First-principles data

With rev-vdW-DF2, we obtain for the reaction MoI3* → MoI2* + I* on Si-terminated Mo5Si3(110) (remark: close to its periodic image, so may depend on the cell's size; the barrier may be too low, as DFT didn't follow the whole path) a length of the breaking Mo-I bond in the transition state of 4.11 Å, an absolute value of the transition-state imaginary frequency, frozen slab of 9 cm^-1, a Q_ads^TS (Bader, net) of -0.75 e and a zero-point energy correction to the forward activation energy of 0.00 eV.